First-principles data

Compound, Symmetry, System, Method, Remark, Result
hydroxylated m-ZrO2(-111) at a bridging OH coverage of 4.5 nm⁻², -, "O atom (bonded to C, and to Zr of the surface; accepting an H bond from O) of intact adsorbed hexafluoroacetylacetone (enol), adsorbate coverage of 0.75 per nm²", r2SCAN ΔSCF on r2SCAN+rVV10 geometries, "not checked against measurements; at best metastable, as a reacted form is lower; a bond of the surface opens", core-level O 1s binding-energy shift (relative to O bonded to C in gaseous Hhfac) -2.63 eV; initial-state part of the O 1s shift (relative to O bonded to C in gaseous Hhfac) -1.46 eV; final-state (screening) part of the O 1s shift (relative to O bonded to C in gaseous Hhfac) -1.17 eV
OH-terminated amorphous InGaZnO4 (6.9 OH nm⁻²), -, "O atom (in F4HOW; bonded to H and W, and to Ga of the surface) of the adsorbed product of the step O-WF5* + H2O → O-WF4(OH)* + HF (earlier: WF6 binds at O-H and loses F as HF), adsorbate coverage of 0.86 per nm²", PBEsol ΔSCF on r2SCAN+rVV10 geometries, "not checked against measurements; one small patch, and a learned potential made the glass; the surface is metastable, as it has a lower form; the product may have lower forms", ΔBE(O 1s) vs. gas-phase H2O (reference O bonded to 2 H) -2.26 eV
non-crystalline Ga-Zn oxide of metal composition Ga:Zn = 2:1, -, "O atom (neighbours Ga at 1.86 Å (which has 4 O), Zn at 1.99 Å (4 O), Zn at 2.00 Å (4 O), Zn at 2.09 Å (4 O)), pristine, quenched model 1", LAK ΔSCF on r2SCAN geometries, not checked against measurements; a learned potential made the glass, "O 1s chemical shift in binding energy, referenced to the average of all O sites in the defect-free film -0.01 eV"
pristine RuAl(110), -, "O atom (bonded to C and Al, and to Al of the surface) of intact adsorbed AlMe2(OiPr), adsorbate coverage of 1.00 per nm²", r2SCAN ΔSCF on r2SCAN+rVV10 geometries, "not checked against measurements; at best metastable, as a reacted form is lower", "core-level O 1s binding-energy shift (relative to O bonded to C and Al in gaseous AlMe2(OiPr), after adding the adsorbate-free surface's work function) -0.52 eV; initial-state part of the O 1s shift (relative to O bonded to C and Al in gaseous AlMe2(OiPr), after adding the adsorbate-free surface's work function) 1.91 eV; final-state (screening) part of the O 1s shift (relative to O bonded to C and Al in gaseous AlMe2(OiPr), after adding the adsorbate-free surface's work function) -2.43 eV"
clean W(110) surface, -, "O atom (bonded to H and C, and to W of the surface) of intact adsorbed EtOH, adsorbate coverage of 0.88 per nm²", r2SCAN ΔSCF on r2SCAN+rVV10 geometries, not checked against measurements, "core-level O 1s binding-energy shift (relative to O bonded to H and C in gaseous EtOH, after adding the adsorbate-free surface's work function) -0.30 eV; initial-state part of the O 1s shift (relative to O bonded to H and C in gaseous EtOH, after adding the adsorbate-free surface's work function) 3.03 eV; final-state (screening) part of the O 1s shift (relative to O bonded to H and C in gaseous EtOH, after adding the adsorbate-free surface's work function) -3.33 eV"
SiO2 on Si(001) (model 3), -, O atom (bonded to 2 Si at 1.62 to 1.64 Å with an angle of 131°; 3.9 Å from the defect's centre; 1.7 Å into the Si from the interface) at a regular Si-Si bond with added H (charge 0; spin moment 1 μB; 0.5 Å into the Si from the interface) in a stack, r2SCAN ΔSCF on HSE06 geometries, "atoms' shifts narrowly missed their lab check; one small model of the interface; the mean of any spin-split line; the passivant doesn't stay bonded at the defect; the named bond stays whole, and another breaks", O 1s core-level shift relative to the same atom in the defect-free structure 0.02 eV
surface-hydroxylated m-HfO2(-111) (2.3 OH_t and 2.3 OH_br per nm²), -, "O atom (in C5MoO5; bonded to C; O-C 1.14 Å; one of 2 alike) of the adsorbed product of the step Mo(CO)6 → Mo(CO)5* + CO, adsorbate coverage of 0.76 per nm²", PBEsol ΔSCF on r2SCAN+rVV10 geometries, not checked against measurements; the product may have lower forms, core-level O 1s binding-energy shift (relative to O bonded to C in gaseous hexacarbonylmolybdenum) -1.21 eV
beta-gallium oxide, #12, "sulfur atom occupying an oxygen lattice site (S_O), charge +2, on the O site with 3 Ga at 1.84 to 1.94 Å, atom: O with 1 S at 1.69 Å and 2 Ga at 1.95 to 2.19 Å, 1.7 Å from the defect", r2SCAN ΔSCF, such values missed their lab check, O 1s BE shift referenced to the same crystallographic site in the pristine host 2.53 eV; O 1s BE shift referenced to the mean over O sites in the pristine host 2.30 eV; O 1s initial-state CLS vs. the equivalent site in defect-free bulk 2.76 eV; screening contribution to the O 1s binding-energy shift with respect to the corresponding site in the pristine crystal -0.23 eV
amorphous Al2O3 bearing 7.2 fluorine atoms per square nanometer, -, "O atom (bonded to N, and to Al of the surface) of intact adsorbed N2O, adsorbate coverage of 0.90 per nm²", PBEsol ΔSCF on r2SCAN+rVV10 geometries, "not checked against measurements; one small patch, and a learned potential made the glass; the surface is metastable, as it has a lower form", O 1s binding energy minus that of O bonded to N in gaseous N2O 0.86 eV
OH-terminated amorphous SiO2 (4.1 OH nm⁻²), -, "O atom (in a molecule with no bond to the surface; bonded to C and Si; accepting an H bond from O) of intact adsorbed SiMe3(OEt), adsorbate coverage of 0.69 per nm²", r2SCAN ΔSCF on r2SCAN+rVV10 geometries, "not checked against measurements; one small patch, and a learned potential made the glass; the surface is metastable, as it has a lower form", core-level O 1s binding-energy shift (relative to O bonded to C and Si in gaseous SiMe3(OEt)) 0.24 eV; initial-state part of the O 1s shift (relative to O bonded to C and Si in gaseous SiMe3(OEt)) 1.05 eV; final-state (screening) part of the O 1s shift (relative to O bonded to C and Si in gaseous SiMe3(OEt)) -0.81 eV
amorphous HfO2 film on amorphous In3GaZn2O8, -, "O atom (bonded to 1 H at 0.96 Å, 1 Zn at 2.14 Å and 2 Hf at 2.15 to 2.76 Å; bonded to the added H; 1.0 Å into the amorphous HfO2 from the interface) at interstitial H (charge +1; 0.2 Å into the amorphous HfO2 from the interface) in a stack", r2SCAN ΔSCF on HSE06 geometries, atoms' shifts narrowly missed their lab check; one small model of the interface; includes this model's interface dipole, EB − ⟨EB⟩ for O 1s (average taken inside the amorphous In3GaZn2O8 without the defect) 1.77 eV
"amorphous multicomponent oxide with In, Ga and Zn cations in a mole ratio of 2:1:3", -, "O atom (neighbours Zn at 1.94 Å (which has 4 O), In at 2.15 Å (5 O), Zn at 2.16 Å (5 O), In at 2.24 Å (5 O); 3.34 Å from the defect) at an O vacancy holding one H (charge +1; as H on metal; the missing O was bonded to 1 In and 2 Zn; nearest metals Zn at 2.0 Å, Zn at 2.2 Å, In at 2.5 Å, Zn at 3.0 Å and In at 3.1 Å)", LAK ΔSCF on r2SCAN geometries, "not checked against measurements; a learned potential made the glass; without the cell's charged background, about 0.2 eV higher per unit of positive charge", "O 1s chemical shift in binding energy, referenced to the average of all O sites in the defect-free film -0.33 eV"
non-crystalline In-Ga oxide of metal composition In:Ga = 2:1, -, "O atom (neighbours Ga at 1.91 Å (which has 4 O), Ga at 1.92 Å (4 O), In at 2.24 Å (6 O), In at 2.26 Å (6 O)), pristine, quenched model 1", HSE06 ΔSCF on r2SCAN geometries, not checked against measurements; a learned potential made the glass, "O 1s chemical shift in binding energy, referenced to the average of all O sites in the defect-free film 0.96 eV"
"amorphous multicomponent oxide with In, Ga and Zn cations in a mole ratio of 4:2:3", -, "O atom (neighbours Ga at 1.93 Å (which has 5 O), Zn at 2.02 Å (5 O), In at 2.24 Å (6 O), In at 2.26 Å (6 O)), pristine, quenched model 2", r2SCAN ΔSCF, not checked against measurements; a learned potential made the glass, "O 1s chemical shift in binding energy, referenced to the average of all O sites in the defect-free film -0.35 eV"
amorphous Al2O3 film on amorphous In3GaZn2O8, -, "O atom (bonded to 1 H at 0.98 Å, 1 Zn at 1.97 Å and 1 In at 2.14 Å; bonded to the added H; 1.7 Å into the amorphous In3GaZn2O8 from the interface) at an O vacancy with added 2 H (charge +2; 2.0 Å into the amorphous In3GaZn2O8 from the interface) in a stack", HSE06 ΔSCF, atoms' shifts narrowly missed their lab check; one small model of the interface; includes a wider rearrangement of the stack; the passivant doesn't stay bonded at the defect, O 1s core-level shift relative to the same atom in the defect-free structure 1.90 eV
rutile SnO2, P42/mnm, "In on Sn's site next to Nb on Sn's site, charge 0, atom: O with 1 Nb at 1.91 Å, 1 Sn at 2.08 Å and 1 In at 2.25 Å, 1.9 Å from the defect", PBEsol ΔSCF on r2SCAN geometries, such values missed their lab check, O 1s BE shift vs. pristine crystal -0.01 eV